Simulation summary

[r2SCAN] Ca3Ti2O7 (Pnma, no. 62): high-frequency dielectric constant = 4.89, frequency of the lowest-lying optic mode at the zone centre = 67 cm^-1, maximum zone-center phonon frequency with LO-TO splitting = 809 cm^-1, mean polar phonon frequency = 133 cm^-1
[HSE06] NpNbO6 (R-3, no. 148): calculated minimum vertical gap between the valence and conduction bands = 2.75 eV
[r2SCAN] (001) HfZr2O surface (Pnna, no. 52): specific surface energy = 1.97 J/m^2
[HSE06] CdV4O11 (Cmcm, no. 63): calculated band-gap energy = 3.65 eV
[r2SCAN] Cs4VSe4 (P-43n, no. 218): formation energy = -1.32 eV per atom
[r2SCAN] GaAsO4 (gallium arsenate) (P2_1/c, no. 14), (011) surface plane: specific surface energy = 0.92 J/m^2
[r2SCAN+rVV10] Ag2HgGeTe2S2 (C2): shear modulus = 14 GPa, Young's modulus = 37 GPa
[DD-r2SCANH with spin-orbit coupling] CdAl2SiP4 (I-42m, no. 121): DD-r²SCANH direct–fundamental gap difference Eg,dir − Eg = 0.00 eV
[r2SCAN] CdAu2SnS4 (P-42c, no. 112): shear modulus = 9 GPa, Young's modulus = 24 GPa
[r2SCAN] AcMgAl3 (I-4m2): shear modulus = 43 GPa, Young's modulus = 104 GPa
[r2SCAN] Ra2BiO4 (I4/mmm), (110) surface: valence band maximum below the vacuum level = 4.51 eV
[Meep, on PBEsol] LaAsO (Cmcm, no. 63), gap: HSE06: reticle-induced offset in best focus between two pitches = 6.6 nm, photomask dense-line image contrast = 96.3 %